DFT results

[DD-RSH-CAM] monoclinic LiTiF₅ [C2/c], point defect S_F, Wyckoff position 4e at (0, 0.93, 0.25) (remark: further charges may be stable): (+3/0) transition level above the valence band = 6.35 eV, (+3/0) transition level below the conduction band = 4.45 eV, acceptor ionization energy (0/−1) = 7.43 eV, (0/−1) acceptor level below the conduction band = 3.38 eV
[r2SCAN] (110)-oriented cubic NbFe₄Ru surface [F4̄3m], terminated by half a plane of Fe over NbFe₂Ru: magnetization integrated within the sphere around each topmost Fe atom = 3.10 μ_B, magnetization integrated within the sphere around each topmost Nb atom = 0.81 μ_B, magnetization integrated within the sphere around each topmost Ru atom = 1.07 μ_B
[HSE06] LiTaF6 [R-3], interstitial F: (+1/0) donor level above the valence band = 1.30 eV, donor ionization energy (+1/0) = 7.32 eV, acceptor ionization energy (0/−1) = 3.10 eV, (0/−1) acceptor level below the conduction band = 5.51 eV
[r2SCAN+rVV10 with HSE06 band edges] chalcopyrite ZnSiSb₂: p-type Fermi-level pinning energy relative to the valence band maximum = -0.27 eV, depth of the n-type pinning level below E_C = 0.66 eV
[r2SCAN with HSE06 band edges] monoclinic Ag₂MgSiSe₃S [Cm], point defect Sr_Ag, optimal growth conditions for forming the defect: midgap formation energy = 1.52 eV
[r2SCAN with HSE06 band edges] triclinic Li₈Nb₂O₉ [P1̄], point defect Gd_Li, 2i site at (0.29, 0.63, 0.05) (remark: further charges may be stable): number of unpaired spins in the +2 charge state (4f electrons not counted) = 0.00, number of unpaired spins in the +1 charge state (4f electrons not counted) = 1, number of unpaired spins in the 0 charge state (4f electrons not counted) = 2
[r2SCAN+rVV10 with HSE06 band edges] tetragonal vanadyl phosphate (VO(PO₄)) [P4/n], point defect Cl_O, 2c site (0.25, 0.25, 0.75), most favorable growth conditions for this defect (remark: further charges may be stable): midgap formation energy = 1.03 eV
[r2SCAN] orthorhombic NbVP [Pnma], dilute Ta impurity (remark: it replaces Nb): solution energy referenced to the solute chemical potential at saturation = -0.01 eV, volume difference relative to the pure host = -0.5 Å³ per solute atom
[HSE06] GaAlP2 [I-42d], (101) surface, ending in half a plane of P over Ga, P and Al, from the bulk band edges: conduction band minimum below the vacuum level = 3.15 eV
[r2SCAN] (001)-oriented tetragonal MnGaAl surface [P4₂/mmc], terminated by half a plane of Mn over GaAl: direction-averaged surface stress (tensile positive) = 0.9 N/m
[r2SCAN+rVV10] (110)-oriented orthorhombic ordered Mg₀.₂₅Hg₀.₇₅Te surface [Pmn2₁], terminated by HgTe over HgTe, HgTe and MgTe: theoretical band gap at the surface = 0.45 eV
[HSE06] cubic yttrium oxide (Y₂O₃) [Ia3̄], Mo interstitial migration, bixbyite, 2+ charge state, unpaired electrons: 2 (remark: If the spin changes on the way, to 4 unpaired electrons, the barrier in r2SCAN could be as low as 2.21 eV; If the spin changes on the way, to 4 unpaired electrons, the barrier in HSE06 could be as low as 2.28 eV): E_mig for 3D diffusion = 2.74 eV
[r2SCAN with HSE06 band edges] tetragonal strontium gallium tantalate (Sr₂GaTaO₆) [I4/m], point defect Ga_Sr, optimal growth conditions for forming the defect: formation energy at the VBM for charge state +1 = -0.42 eV, formation energy at the VBM for charge state 0 = 2.69 eV, formation energy at the VBM for charge state -1 = 5.40 eV
[r2SCAN with HSE06 band edges] monoclinic Na₂Cu₂ZrS₄ [C2/m], point defect Nb_Zr: unpaired-spin count for q = +1 = 0.00, unpaired-spin count for q = 0 = 1
[r2SCAN+rVV10 with HSE06 band edges] SrS3 [Aea2], N on S's site, site 8b at 0.14 0.17 0.64, in the growth that favours it most (remark: further charges may be stable): formation energy at the VBM for charge state 0 = 2.69 eV, formation energy at the VBM for charge state -1 = 3.73 eV
[HSE06] cubic magnesium oxide (MgO) [Fm3̄m], V_Mg–Ti_Mg complex (remark: shallow levels aren't counted): maximum stable charge = 2 e, minimum stable charge = -2 e
[r2SCAN+rVV10] Mo0.359W0.641S2 [R3m], random alloy: V/N = 18.1 Å^3/atom
[r2SCAN+U+rVV10] FeVCl6 [C2/c]: theoretical band gap energy E_g of the free-standing monolayer = 1.38 eV, theoretical single-layer minimum direct E_g (same spin channel) = 1.42 eV
[r2SCAN] CuV2O6 [P-1], (101) surface, ending in O over 2 O: surface energy γ = 0.46 J/m²
[r2SCAN] AgInS2 [R-3m], neutral S vacancy, S-rich: formation enthalpy = 1.88 eV
[HSE06] (110)-oriented tetragonal ordered Mg₀.₂₅Cd₀.₅Zn₀.₂₅Te surface [I4̄], terminated by CdZnTe₂ over Te, from the bulk band edges: ionization energy = 5.96 eV
[r2SCAN] gallium arsenide (GaAs), vacancy-assisted diffusion of substitutional Ti on Ga sites, zinc-blende, 2- charge state (remark: this method missed its lab check): barrier to long-range migration in 3D = 1.85 eV
[r2SCAN+rVV10] HfₓW₁₋ₓSe₂ (x = 0.762) [P3̄m1], disordered solid solution: average hafnium–selenium nearest-neighbour (NN) separation = 2.66 Å, average tungsten–selenium nearest-neighbour (NN) separation = 2.61 Å
[DD-RSH-CAM] dehydroxylated pyrophyllite (Al₂Si₄O₁₁) [P1̄], point defect V_O, position 1a, x/a = 0, y/b = 0, z/c = 0: (+2/+1) double donor level above the valence band = 4.17 eV, (+2/+1) double donor level below the conduction band = 4.97 eV, (+1/0) donor level above the valence band = 4.31 eV, donor ionization energy (+1/0) = 4.82 eV, acceptor ionization energy (0/−1) = 8.40 eV, (0/−1) acceptor level below the conduction band = 0.73 eV
[r2SCAN+U] (001)-oriented orthorhombic lanthanum ferrite surface, terminated by 2 O over O, from the bulk band edges: conduction band minimum below the vacuum level = 3.00 eV
[r2SCAN] SrMgF4 [Cmcm], (001) surface, ending in half a plane of F over SrMgF: energy of occupied surface states above the valence band maximum = 0.35 eV, depth of empty surface states below the conduction band minimum = 0.32 eV, direction-averaged surface stress (tensile positive) = 1.9 N/m
[r2SCAN+rVV10] Cs3NaPt2(CN)8·3H2O [C2/c], (11-1) surface, ending in H over N2H and, on the other side, ending in N over N and C: averaged surface energy E_surf = 0.22 J/m², half the trace of the mean surface stress tensor (tensile positive) = 0.0 N/m
[r2SCAN on a learned potential's paths] cubic CuCr₄GeS₈ [F4̄3m], vacancy-mediated Cu self-diffusion, path: the easiest: diffusion barrier along a path using only the mobile ion's own lattice sites = 2.08 eV
[r2SCAN] (101)-oriented tetragonal Pt₅ZnAs surface [P4/mmm], terminated by Pt over Pt and Pt: E_vac − E_F = 4.93 eV
[r2SCAN with HSE06 band edges] cubic ordered AlSb₀.₁₂₅As₀.₈₇₅ [F4̄3m], point defect V_As, Wyckoff site 24g, x = 0.5, y = 0.25, z = 0.25: unpaired-spin count for q = +1 = 0.00, unpaired-spin count for q = 0 = 1, unpaired-spin count for q = -1 = 0.00
[r2SCAN+rVV10] rhombohedral Ba₂Cu₂Al [R3̄m]: exfoliation energy (E_exf) = 41.4 meV/Å^2, energy per atom required to isolate a layer from the bulk = 133 meV/atom, exfoliation energy relative to a lower-energy bulk stacking = 43.8 meV/Å^2, monolayer DOS at E_F = 0.65 per eV per atom, monolayer work function = 2.72 eV
[r2SCAN with HSE06 band edges] hexagonal Sn₅W₈O₂₂ [P6₃/m], point defect V_O, 2a site (0, 0, 0.25), most favorable growth conditions for the defect: formation energy at the VBM for charge state +2 = -1.25 eV, formation energy at the VBM for charge state +1 = -0.21 eV, formation energy at the VBM for charge state 0 = 1.14 eV, formation energy at the VBM for charge state -1 = 3.50 eV, formation energy at the VBM for charge state -2 = 5.99 eV